First-principles data

hybrid DFT (HSE06) run on anatase titanium dioxide [No. 141], Ti-site Y adjacent to O-site N, most stable geometry for each charge state (remark: an unsure charge correction; the pair may not be bound; not checked against measurements) finished: shift of the defect formation energy on +1.5% hydrostatic volume change, q = -2, Fermi level pinned at the valence band maximum = -358 meV, change in defect formation energy at +2% biaxial strain in the (001) plane for charge state -2, with the Fermi level at the VBM = -512 meV, E_form(ε = +1%) − E_form(ε = 0), uniaxial σ ∥ [100], q = -2, E_F = E_V, lowest-energy orientation = -114 meV
hybrid DFT (HSE06) run on germanium-I, F interstitial adjacent to a substitutional S dopant, most stable geometry for each charge state (remark: a charge isn't stable at this strain) finished: shift of the defect formation energy on +1.5% hydrostatic volume change, q = -1, Fermi level pinned at the valence band maximum = -83 meV, E_form(ε = +1%) − E_form(ε = 0), uniaxial σ ∥ [110], q = -1, E_F = E_V, lowest-energy orientation = -114 meV